| Compound | Symmetry | Method | Remark | Mixing energy relative to Zr3Ir and Ta3Ir in the Pm-3n structure [meV atom⁻¹] |
|---|---|---|---|---|
| Zr3Ta3Ir2 | R32 | LDA | doubtful: it includes the strain energy of another functional's geometry | 57.01 |